the gas-phase reaction TaF4(NiPr2) → TaF4(NHiPr) + propene was studied in CCSD(T)//PBE0-D3(BJ) (remark: not checked against measurements), where its activation enthalpy at 298 K (one step) equals 249.8 kJ/mol.

Within r2SCAN-D4//PBE0-D3(BJ), the gas-phase reaction Ru(thd)2(CO)2 + NH3 → Ru(NH2)(thd)(CO)2 + Hthd (thd: 2,2,6,6-tetramethyl-3,5-heptanedionato) (remark: not checked against measurements; the saddle lies below the separated products; the barrier from the reactants' complex may be much higher) is found to have an activation enthalpy at 298 K (one step, from separated reactants) of 138.7 kJ/mol.

Within PW6B95-D3(BJ)//ωB97X-D3(BJ), the silylation channel of the gas-phase ZrCl$_4$ + SiH$_2$Cl$_2$ reaction leading to Zr(SiHCl$_2$)Cl$_3$ + HCl (remark: not checked against measurements; the saddle lies below the separated products) is found to have an activation enthalpy at 298 K (from separated reactants, singlet path) of 176.2 kJ/mol.

the gas-phase reaction Mo(EtCp)(CO)2(NO) + H2 → MoH(CO)2(NO) + EtCpH was studied in PBE0-D3(BJ) (remark: not checked against measurements; the saddle lies below the separated products; oxidative addition wasn't searched), where its activation enthalpy at 298 K (one step, from separated reactants) equals 225.5 kJ/mol and its activation entropy at 298 K and 1 bar (one step, from separated reactants) equals -108 J/(mol K).

Within ωB97M-V//ωB97X-D3(BJ), the gas-phase abstraction pathway from SiHCl$_3$ + Cl to SiCl$_3$ + HCl (remark: this method missed its lab check on activation energies) is found to have an activation enthalpy at 298 K (from separated reactants, doublet path) of -3.5 kJ/mol.

Within ωB97M-V, the gas-phase reaction In(OEt) → InH + MeCHO (remark: not checked against measurements; the saddle lies below the separated products) is found to have an activation enthalpy at 298 K (one step) of 127.5 kJ/mol, a Gibbs energy of activation at 298 K and 1 bar (one step) of 127 kJ/mol, a Gibbs energy of activation at 500 K and 1 bar (one step) of 126 kJ/mol, a Gibbs energy of activation at 700 K and 1 bar (one step) of 123 kJ/mol and an activation entropy at 298 K and 1 bar (one step) of 0 J/(mol K).

Within ωB97M-V//PBE0-D3(BJ), the gas-phase reaction Sn(NEt2)4 + H2O → Sn(NEt2)3(OH) + HNEt2 (remark: not checked against measurements; the barrier from the reactants' complex may be much higher) is found to have an activation enthalpy at 298 K (one step, from separated reactants) of 4.4 kJ/mol, a Gibbs energy of activation at 298 K and 1 bar (one step, from separated reactants) of 53 kJ/mol, a Gibbs energy of activation at 500 K and 1 bar (one step, from separated reactants) of 86 kJ/mol and a Gibbs energy of activation at 700 K and 1 bar (one step, from separated reactants) of 119 kJ/mol.

the gas-phase reaction Hf(CH3O)(MeCp)2(CH3) + Si(NH2)4 → Hf(NHSi(NH2)3)(MeCp)2(CH3) + CH3OH (second reactant: a molecular model of an amino group; surface modeled: silicon nitride) was studied in PBE0-D3(BJ)//ωB97X-D3(BJ) (remark: not checked against measurements), where its activation enthalpy at 298 K (from separated reactants, singlet path) equals 52.9 kJ/mol.

Within PW6B95-D3(BJ)//ωB97X-D3(BJ), the gas-phase reaction MoO$_2$I$_2$ + CH$_3$OH → MoO$_2$(CH$_3$O)I + HI (remark: the same calculation in ωB97M-V missed its lab check on activation energies) is found to have an activation enthalpy at 298 K (from separated reactants, singlet path) of 44.2 kJ/mol.

Within ωB97M-V//PBE0-D3(BJ), the gas-phase reaction BMe2(NHtBu) → BMe2(NH2) + Me2C=CH2 (remark: not checked against measurements) is found to have an activation enthalpy at 298 K (one step) of 334.1 kJ/mol, a Gibbs energy of activation at 298 K and 1 bar (one step) of 330 kJ/mol, a Gibbs energy of activation at 500 K and 1 bar (one step) of 328 kJ/mol and a Gibbs energy of activation at 700 K and 1 bar (one step) of 326 kJ/mol.

the gas-phase protolysis NbCl5 + CH3CH(CH3)OH → Nb(CH3CH(CH3)O)Cl4 + HCl was studied in PBE0-D3(BJ)//ωB97X-D3(BJ) (remark: the same calculation in ωB97M-V missed its lab check on activation energies), where its activation enthalpy at 298 K (from separated reactants, singlet path) equals -15.1 kJ/mol.

Within PBE0-D3(BJ)//ωB97X-D3(BJ), the gas-phase oxidative addition Ru(acac)2(CO) + HCl → RuH(acac)2Cl(CO) (acac: acetylacetonate) (remark: the same calculation in ωB97M-V missed its lab check on activation energies) is found to have an activation enthalpy at 298 K (from separated reactants, singlet path) of 45.8 kJ/mol.

the gas-phase reaction cyclo[CH(CH2CH3)CH2CH2CH2CH2CH2] → cyclo[C(CH2CH3)CH2CH2CH2CH2CH] + H2 was studied in rev-vdW-DF2//ωB97M-V (remark: the same calculation in ωB97M-V missed its lab check on main-group barriers), where its activation enthalpy at 298 K (one step) equals 396.5 kJ/mol.

the gas-phase addition Ta((CH3)3CN)(N(CH3)2)3 + H2 → TaH((CH3)3CNH)(N(CH3)2)3 was studied in r2SCAN-D4//ωB97X-D3(BJ) (remark: not checked against measurements), where its activation enthalpy at 298 K (from separated reactants, singlet path) equals 99.3 kJ/mol.

Within ωB97M-V//PBE0-D3(BJ), the gas-phase reaction SnMe3Et → SnHMe3 + C2H4 (remark: not checked against measurements) is found to have an activation enthalpy at 298 K (one step) of 330.6 kJ/mol, a Gibbs energy of activation at 298 K and 1 bar (one step) of 334 kJ/mol, a Gibbs energy of activation at 500 K and 1 bar (one step) of 334 kJ/mol and a Gibbs energy of activation at 700 K and 1 bar (one step) of 335 kJ/mol.

Within r2SCAN-D4//PBE0-D3(BJ), the gas-phase reaction InCl2(NiPr2) → InCl2(NHiPr) + propene (remark: not checked against measurements) is found to have an activation enthalpy at 298 K (one step) of 231.2 kJ/mol.